Formula; Symmetry; System; Theory; Remark; Result
Pb2O3; P21/c; at 16 GPa; DFT (PBEsol); -; softest optical mode frequency at q = 0 (negative if unstable) 48.40 cm-1
YOs2Al2B; #123; -; hybrid DFT (HSE06); -; computed E_gap 0.00 eV
In3Ga3SbAs5; #25; -; PET-OMAD-S (machine-learned potential); -; "G_VRH 27.54 GPa; Young's modulus E in the Hill approximation 70.73 GPa; Poisson's ratio (Hill) 0.284; Vickers hardness HV from an empirical formula 4.158 GPa; longitudinal wave velocity of the polycrystalline aggregate 4.072 km/s; polycrystalline shear wave velocity 2.236 km/s"
BaSrRuCdO6; #8; -; SevenNet-l3i5 (machine-learned potential); -; "highest zone-center phonon frequency of the computed cell 671.5 cm-1; mixing energy relative to Sr2RuCdO6 and Ba2RuCdO6 in the C2/m structure 5.852 meV per atom"
Li2ZnBrCl3; Cm; -; DFT (r2SCAN); -; conduction-band effective mass 0.43 m₀
K2SeSO5; #1; -; r2SCAN+rVV10; doubtful; conduction-band effective mass 3.18 m₀
BiSbIn2O6; #31; +2% [001] uniaxial strain; DFT (r2SCAN); -; "softest optical mode frequency at q = 0 (negative if unstable) 73.81 cm-1; mean electronic dielectric constant ε∞ 5.555; n∞ (orientational average) 2.357"
Ba2Au2Sn; Immm; -1.5% biaxial strain in the (100) plane; DFT (PBEsol); -; "near-Fermi-level density of states (DOS, window half-width ≈ 0.2 eV) 0.345 states/eV per atom; E_strained − E_unstrained 2.528 meV per atom; avg. in-plane stress (+ = tension) -0.957 GPa"